Computed values

- cubic HfO2 (Fm-3m): RPBE (remark: doubtful: it includes the strain energy of another functional's geometry) total energy with respect to the Pca21 structure 65.75 meV per atom